Calculated properties

According to PBEsol (partly with r²SCAN force constants) + T-matrix and Boltzmann transport, a Sc substitutional on C in 4H-silicon carbide (4H polytype, hexagonal (h) C site, charge +1, Sc relaxed off the site, like an interstitial beside a vacancy, no free-carrier scattering, 1e20 defects/cm³) (remark: the same calculation in r2SCAN missed its lab check on dopants that give free carriers; from a small supercell, whose images affect the defect strongly) has an average phonon-defect relaxation rate 1/τ at 2 THz, mass mismatch only of 0.12 ns⁻¹, an average phonon-defect relaxation rate 1/τ at 3 THz, mass mismatch only of 0.70 ns⁻¹, an average phonon-defect relaxation rate 1/τ at 4 THz, mass mismatch only of 2.7 ns⁻¹, an average phonon-defect relaxation rate 1/τ at 6 THz, mass mismatch only of 30 ns⁻¹, an average phonon-defect relaxation rate 1/τ at 8 THz, mass mismatch only of 80 ns⁻¹ and an average phonon-defect relaxation rate 1/τ at 12 THz, mass mismatch only of 36 ns⁻¹.
According to HSE06 (partly with r²SCAN force constants) + T-matrix and Boltzmann transport, a B substitutional on Zn in ZnInGaO₄ (indium gallium zinc oxide) (R3m) (ordered model, charge +1, no free-carrier scattering, 1e20 defects/cm³) (remark: the same calculation in r2SCAN missed its lab check on dopants that give free carriers; the real, disordered material conducts heat much less well) has an average phonon-defect relaxation rate 1/τ at 0.5 THz, mass mismatch only of 0.0033 ns⁻¹, an average phonon-defect relaxation rate 1/τ at 1 THz, mass mismatch only of 0.052 ns⁻¹, an average phonon-defect relaxation rate 1/τ at 1.5 THz, mass mismatch only of 0.25 ns⁻¹, an average phonon-defect relaxation rate 1/τ at 2 THz, mass mismatch only of 0.83 ns⁻¹, an average phonon-defect relaxation rate 1/τ at 3 THz, mass mismatch only of 8.4 ns⁻¹ and an average phonon-defect relaxation rate 1/τ at 4 THz, mass mismatch only of 24 ns⁻¹.
At the HSE06 (partly with r²SCAN force constants) + T-matrix and Boltzmann transport level, a Mo substitutional on Ga in α-gallium oxide (R3̄c) (charge +3, no free-carrier scattering, 1e20 defects/cm³) (remark: the same calculation in r2SCAN missed its lab check on dopants that give free carriers; the change in the bonds probably reaches beyond the atoms calculated) shows an average phonon-defect relaxation rate 1/τ at 1.5 THz, mass mismatch only of 0.040 ns⁻¹, an average phonon-defect relaxation rate 1/τ at 2 THz, mass mismatch only of 0.15 ns⁻¹, an average phonon-defect relaxation rate 1/τ at 3 THz, mass mismatch only of 1.5 ns⁻¹, an average phonon-defect relaxation rate 1/τ at 4 THz, mass mismatch only of 9.8 ns⁻¹, an average phonon-defect relaxation rate 1/τ at 6 THz, mass mismatch only of 9.3 ns⁻¹ and an average phonon-defect relaxation rate 1/τ at 8 THz, mass mismatch only of 10 ns⁻¹.
According to r²SCAN + T-matrix and Boltzmann transport, an Al substitutional on Ge in zinc-blende Ge₀.₅Si₀.₅ (F4̄3m) (ordered model, charge -1, no free-carrier scattering, 1e20 defects/cm³) (remark: this method missed its lab check on dopants that give free carriers; the real, disordered material conducts heat much less well) has an average phonon-defect relaxation rate 1/τ at 0.5 THz, mass mismatch only of 0.0038 ns⁻¹, an average phonon-defect relaxation rate 1/τ at 1 THz, mass mismatch only of 0.061 ns⁻¹, an average phonon-defect relaxation rate 1/τ at 1.5 THz, mass mismatch only of 0.32 ns⁻¹, an average phonon-defect relaxation rate 1/τ at 2 THz, mass mismatch only of 1.1 ns⁻¹, an average phonon-defect relaxation rate 1/τ at 3 THz, mass mismatch only of 11 ns⁻¹ and an average phonon-defect relaxation rate 1/τ at 4 THz, mass mismatch only of 42 ns⁻¹.